{"formula": "galena (PbS)", "sg": "Fm-3m", "case": "neutral Pb vacancy, 32-atom cell, S-rich", "xc": "DFT (PBE)", "defect formation energy [eV]": 1.4}
{"formula": "orthorhombic silver(II) fluoride", "xc": "PBE+D3(BJ)", "energy of formation [eV/atom]": -1.1, "experimental value": "formation enthalpy = -360 kJ/mol (298 K)"}
{"formula": "CuZnAl4(100) surface", "sg": "#97", "case": "d_slab = 6.1 Å", "xc": "DFT (PBEsol)", "density of states within about 0.2 eV of the Fermi level [states/eV per atom]": 0.256}
{"formula": "vacancy-ordered double perovskite Rb2WCl6", "sg": "Fm-3m", "xc": "DFT (PBE)", "density of states within about 0.2 eV of the Fermi level [states/eV per atom]": 1.174}
{"formula": "GeBiSbSe4", "case": "As on the Se site (next to 3 Bi and 3 Sb) in a sheet, site fraction 1/16", "xc": "DFT (PBEsol)", "remark": "doubtful: the moment doesn't fit the electron count, so bands are partly filled on this k-mesh", "net spin moment of the cell [μB]": 0.551, "largest spin moment on one atom [μB]": 0.040}
{"formula": "MgZnSSe(11-20) surface", "sg": "#156", "case": "d_slab = 8.1 Å", "xc": "DFT-LDA", "remark": "doubtful: it includes the strain energy of another functional's geometry", "surface energy [J/m2]": 0.5}
{"formula": "willemite-II silicon nitride", "case": "neutral Si-site vacancy, 28-atom supercell, N-rich conditions", "xc": "TPSS", "remark": "doubtful: it includes the strain energy of another functional's geometry", "defect formation energy [eV]": 7.7}
{"formula": "Ge13Si", "sg": "R3m", "case": "neutral Ge vacancy (site 2 of 13), 42-atom cell, Ge-rich", "xc": "PET-OMat-S (machine-learned potential)", "defect formation energy [eV]": 2.4}
{"formula": "Li3La3Si4", "sg": "#38", "xc": "DFT (PBEsol)", "remark": "doubtful: the cell and its end members may not have kept one structure", "energy of mixing from La3Si2 and Li3Si2 in the P4/mbm structure [meV/atom]": 166.2}
{"formula": "potassium hexafluorobromate (KBrF6)", "sg": "#148", "case": "(11-20) slab, d_slab = 3.8 Å", "xc": "DFT (PBEsol)", "ionization energy [eV]": 8.4}
{"formula": "GaS", "sg": "R-3m", "xc": "r2SCAN meta-GGA", "remark": "doubtful: it includes the strain energy of another functional's geometry", "energy of formation [eV/atom]": -0.8, "experimental value": "GaS (P63/mmc): formation enthalpy = -46.4 kcal/mol (298 K, combustion calorimetry)"}
{"formula": "Si4Ge3C", "sg": "#215", "xc": "SCAN", "density of states within about 0.4 eV of the Fermi level [states/eV per atom]": 0.060}
{"formula": "Pb3S2Se(11-20) surface", "sg": "#164", "case": "d_slab = 4.2 Å", "xc": "DFT (PBEsol)", "ionization energy [eV]": 4.8}
{"formula": "Zr2Sn2S3Se5", "sg": "#1", "case": "Br on the Se site (site 4 of 5), site fraction 1/10", "xc": "PBE+D3(BJ)", "calculated widest gap near the Fermi level [eV]": 0.287, "calculated gap between filled and empty levels [eV]": 0.000}
{"formula": "bcc indium(001) surface", "case": "d_slab = 11.2 Å", "xc": "LDA+SOC", "work function [eV]": 4.1, "experimental value": "In (phase not stated): work function = 4.12 eV (polycrystal or average over low-index faces)"}
{"formula": "GeCSi6", "sg": "#6", "xc": "DFT (PBEsol)", "density [g/cm³]": 3.016, "mean distance to the nearest neighbour [Å]": 2.157, "lattice constant a [Å]": 6.370, "lattice constant b [Å]": 3.650, "lattice constant c [Å]": 12.17, "β of the conventional cell [°]": 99.75}
{"formula": "orthorhombic zinc monoantimonide", "case": "Sn on the Sb site, site fraction 1/16", "xc": "DFT (PBEsol)", "substitution energy [eV]": 0.5}
{"formula": "t-tellurium(10-11) surface", "case": "d_slab = 9.5 Å", "xc": "rSCAN", "electron affinity [eV]": 4.6, "experimental value": "Te (P3121): electron affinity = 4.6 eV"}
{"formula": "CsRbSnBr6", "sg": "#216", "case": "neutral Sn-site vacancy, 36 atoms/cell", "xc": "DFT (PBEsol)", "mean outward shift of the defect site's first shell of neighbours [Å]": -0.133, "largest shift of a host atom [Å]": 0.759}
{"formula": "ZnCdSn2O6", "sg": "#146", "xc": "HSE06 hybrid DFT", "remark": "doubtful: it includes the strain energy of another functional's geometry", "energy of mixing from CdSnO3 and ZnSnO3 in the R-3 structure [meV/atom]": 10.48}
{"formula": "RuNi3", "sg": "#59", "xc": "DFT (PBEsol)", "energy of formation [eV/atom]": 0.1}
{"formula": "Zr2CSn MAX phase", "xc": "r2SCAN+D3(BJ)", "density of states within about 0.4 eV of the Fermi level [states/eV per atom]": 0.357}
{"formula": "Ta2CN", "sg": "#51", "case": "H on the N site, site fraction 1/8", "xc": "r2SCAN meta-GGA", "substitution energy [eV]": 3.5}
{"formula": "cubic diamond (carbon)", "xc": "PBEsol+D3(BJ)", "calculated widest gap near the Fermi level [eV]": 4.078, "calculated gap between filled and empty levels [eV]": 4.078, "experimental value": "band gap = 5.47 eV (diamond II)"}
{"formula": "Ni3Pd", "sg": "Pmmn", "case": "(100) surface, 8.4 Å film", "xc": "DFT (PBE)", "density of states within about 0.2 eV of the Fermi level [states/eV per atom]": 2.036, "spin polarisation near the Fermi level [%]": -82.18, "largest spin moment on one atom [μB]": 0.764}
{"formula": "Ga2Al2N3P", "sg": "#25", "case": "neutral Al-on-Ga antisite defect (next to 4 N), 32-atom supercell, referenced to the pure elements", "xc": "DFT (PBEsol)", "remark": "doubtful: it includes the strain energy of another functional's geometry", "defect formation energy [eV]": -1.7}
{"formula": "MoGe(10-10) surface", "sg": "#191", "case": "d_slab = 6.2 Å", "xc": "DFT (PBE)", "surface energy [J/m2]": 1.8}
{"formula": "CoPdNi(11-20) surface", "sg": "#156", "case": "d_slab = 6.5 Å", "xc": "DFT (PBEsol)", "work function [eV]": 4.6}
{"formula": "CoCuAl2(010) surface", "sg": "#31", "case": "d_slab = 9.4 Å", "xc": "DFT (PBEsol)", "work function [eV]": 4.4}
{"formula": "PZT 50/50 (Pb2ZrTiO6)", "sg": "#25", "case": "Sb on the Pb site, site fraction 1/8", "xc": "DFT (PBEsol)", "remark": "doubtful: the moment doesn't fit the electron count, so bands are partly filled on this k-mesh", "net spin moment of the cell [μB]": 0.704, "largest spin moment on one atom [μB]": 0.113}
{"formula": "Y3SiF5", "sg": "P-62m", "case": "neutral F vacancy (3-fold site), 27-atom cell", "xc": "DFT (PBEsol)", "mean outward shift of the defect site's first shell of neighbours [Å]": -0.019, "largest shift of a host atom [Å]": 0.042}
{"formula": "PtPd2NiSi2", "sg": "#115", "xc": "DFT (PBEsol)", "lattice constant a [Å]": 3.968, "lattice constant c [Å]": 5.505}